First-principles data

Compound	Case	Theory	Remark	Result
short-circuited metal-ferroelectric-metal capacitor with (001)-oriented Pca21 Hf0.5Zr0.5O2 and RuAl(110) electrodes	8 cation planes thick, ordered alloy, CsCl-type RuAl strained to fit the film, abrupt single-domain model, polarization counted from cubic fluorite, with 1 O removed for each outermost cation at its top interface	RPBE on r2SCAN+rVV10 geometries	not checked against measurements; a band edge may be pinned at the Fermi level	up-minus-down polarization difference in n-type SBH, averaged over both electrodes -0.69 eV
a shorted capacitor of polar (Pca21) ZrO2 (111) between Ru(0001) electrodes	6 cation planes thick, hcp Ru strained to fit the film, abrupt single-domain model, polarization counted from cubic fluorite, with 1/2 O removed and 1/2 N added for each outermost cation at its top interface	LDA on r2SCAN+rVV10 geometries	not checked against measurements	up-minus-down polarization difference in n-type SBH, averaged over both electrodes -0.16 eV; net energy change on reversing the polarization from down to up -0.26 J m-2
ferroelectric Pca2_1 Hf0.5Zr0.5O2(001) film sandwiched between Mo(110) electrodes under short-circuit conditions	8 cation planes thick, ordered alloy, bcc Mo strained to fit the film, single domain, polarization counted from cubic fluorite, with Sn in place of all the outermost cations at its top interface	r2SCAN+rVV10	not checked against measurements; an interface reacted	up-minus-down polarization difference in n-type SBH, averaged over both electrodes -0.29 eV; net energy change on reversing the polarization from down to up -0.72 J m-2; bias VTE on the top electrode for degenerate ±P states (linear approximation) 0.74 V
w-Al0.67Sc0.33N(0001) capacitor (Mo(110) electrodes, shorted, V = 0)	8 cation planes thick, ordered alloy with zigzag chains of the rarer cation, bcc Mo strained to fit the film, abrupt single-domain model, with Hf in place of all the outermost cations at its top interface	TASK on r2SCAN+rVV10 geometries	not checked against measurements	up-minus-down polarization difference in n-type SBH, averaged over both electrodes -0.21 eV
short-circuited Ir(001)/PbZr0.5Ti0.5O3(001)/Ir(001) capacitor with a tetragonal P4mm film	16 cation planes thick, ending in (Zr,Ti)O2 below and PbO above, ordered alloy, fcc Ir strained to fit the film, abrupt single-domain model	PBEsol on r2SCAN+rVV10 geometries	not checked against measurements; a band edge is near the Fermi level in r2SCAN+rVV10, so carriers may spill into the film	up-minus-down polarization difference in n-type SBH, averaged over both electrodes 0.40 eV
short-circuited Rh(111)/Hf0.5Zr0.5O2(111)/Rh(111) capacitor with the film in the ferroelectric Pca2_1 phase	6 cation planes thick, ordered alloy, fcc Rh strained to fit the film, abrupt single-domain model, polarization counted from cubic fluorite, with 1/2 O removed and 1/2 F added for each outermost cation at its top interface	r2SCAN+rVV10	not checked against measurements	up-minus-down polarization difference in n-type SBH, averaged over both electrodes 0.04 eV; net energy change on reversing the polarization from down to up 0.04 J m-2; bias VTE on the top electrode for degenerate ±P states (linear approximation) -0.06 V
short-circuited Pt(111)/Hf0.5Zr0.5O2(111)/Pt(111) capacitor with the film in the ferroelectric Pca2_1 phase	6 cation planes thick, ordered alloy, fcc Pt strained to fit the film, abrupt single-domain model, polarization counted from cubic fluorite, with 1/2 N added for each outermost cation at its top interface	r2SCAN+rVV10	not checked against measurements; an electrode reconstructed	up-minus-down polarization difference in n-type SBH, averaged over both electrodes -0.38 eV; net energy change on reversing the polarization from down to up -0.11 J m-2; bias VTE on the top electrode for degenerate ±P states (linear approximation) 0.21 V
short-circuited TiN(111)/HfO2(001)/TiN(111) capacitor with a polar Pca2_1 film and Ti-terminated electrodes	8 cation planes thick, rock-salt TiN strained to fit the film, abrupt single-domain model, polarization counted from cubic fluorite, with 1/2 O removed for each outermost cation at its top interface	TASK on r2SCAN+rVV10 geometries	not checked against measurements; electrons in the film probably pin an interface's barrier	up-minus-down polarization difference in n-type SBH, averaged over both electrodes -0.77 eV
w-Al0.67Sc0.33N(0001) capacitor (Pt(111) electrodes, shorted, V = 0)	8 cation planes thick, ordered alloy with zigzag chains of the rarer cation, fcc Pt strained to fit the film, abrupt single-domain model, with Hf in place of all the outermost cations at its top interface	RPBE on r2SCAN+rVV10 geometries	not checked against measurements	up-minus-down polarization difference in n-type SBH, averaged over both electrodes -0.87 eV; net energy change on reversing the polarization from down to up -0.16 J m-2
zero-bias junction of w-Al0.67Sc0.33N(0001) with Ti-terminated TiN(111) on both sides	8 cation planes thick, ordered alloy with zigzag chains of the rarer cation, rock-salt TiN strained to fit the film, abrupt single-domain model, with Al in place of all the outermost cations at its top interface	TASK on r2SCAN+rVV10 geometries	not checked against measurements; the electrode is strained by up to 5.6%	up-minus-down polarization difference in n-type SBH, averaged over both electrodes -0.12 eV
a shorted capacitor of polar (Pca21) Hf0.5Zr0.5O2 (001) between O-ended RuO2(100) electrodes	8 cation planes thick, ordered alloy, rutile RuO2 strained to fit the film, abrupt single-domain model, polarization counted from cubic fluorite, with 1/2 N added for each outermost cation at its top interface	PBEsol on r2SCAN+rVV10 geometries	not checked against measurements; sensitive to spin	up-minus-down polarization difference in n-type SBH, averaged over both electrodes 0.73 eV